DFT results

SnSSe [P2/m, monoclinic], uniaxial [001] strain of +1% | PBE+D3(BJ) | softest optical mode frequency at q = 0 (negative if unstable) 63.76 1/cm
Nb2ZrMoO8 [Pmm2, orthorhombic] | r2SCAN+rVV10 | D(E) averaged from about 0.4 eV below to about 0.4 eV above EF 0.814 states/eV per atom
HgZn5S6 [Pm, monoclinic] | PBEsol | calculated band gap 1.28 eV
SnGeTe2 [Cm, monoclinic] | LDA | volume per atom 27.9 A^3/atom
Hg2Zn2S3Se [P3m1, trigonal] | r2SCAN | reciprocal of the direction-averaged inverse hole effective mass 0.239 m_e | shear modulus (VRH average) 21.02 GPa | Young's modulus E in the Hill approximation 56.76 GPa | C11 88.64 GPa | C12 48.64 GPa
Lu [P63/mmc], +1% biaxial strain in the (0001) plane | r2SCAN | cell parameter a 3.543 Å | unit cell dimension c 5.448 Å | volumetric mass density 9.811 g/cm^3 | mean nearest-neighbour (NN) spacing 3.407 Å | shortest Lu–neighbor distance in the first coordination shell 3.407 Å | first-shell Lu bond distance (max.) 3.543 Å; vs measured: unstrained Lu (hcp, P63/mmc): a = 3.51, c = 5.55 Å (298 K), density = 9.849 g/cm³ (298 K)
MgZn3Te4 [I-42m, tetragonal], uniaxial [110] strain of -0.8% | PBEsol | mean lateral strain ε_lat 0.242 %
Ti2SSe3, sheet, uniaxial ΔL/L0 = -0.75% along the in-plane direction orthogonal to a shortest lattice vector | LDA | electron work function 5.59 eV